First-principles data

Formula & Space group & System & Method & Theoretical band gap Eg [eV] \\
\hline
Ag2GeS2Se(110) surface & Cmc2_1 & d_slab = 18.0 Å & HSE12s & 1.96 \\
HfZrTiNi & I4/mmm & - & PBEsol & 0.00 \\